Computed values

## triclinic NbP₂S₆ in P1
r2SCAN+rVV10 results
spin splitting between the valence band edges: 0.95 eV
energy of the other spin channel's band edge above the conduction band minimum: 0.18 eV

## CaCu3Fe2Sb2O12 in Pn-3
r2SCAN+U results
spin splitting between the valence band edges: 0.10 eV
energy of the other spin channel's band edge above the conduction band minimum: 0.16 eV

## yttrium iron garnet (YIG)
r2SCAN+U results
spin splitting between the valence band edges: 0.11 eV
energy of the other spin channel's band edge above the conduction band minimum: 0.60 eV

## Cs2CrTiS4 in Fddd
r2SCAN+rVV10 results
spin splitting between the valence band edges: 1.68 eV
energy of the other spin channel's band edge above the conduction band minimum: 0.43 eV